Calculated properties

When Pa₃ZrS₄ (Pm3̄m) (wavelength: 633, thickness: 10) is calculated with r2SCAN, for the best-conducting or the mean polarisation, the lowest plasmon resonance energy (max-conductivity or avg. polarization) is 4.54 eV. When Hf₂InC MAX phase (wavelength: 633, thickness: 10) is calculated with r2SCAN, for the best-conducting or the mean polarisation, the lowest plasmon resonance energy (max-conductivity or avg. polarization) is 15.52 eV.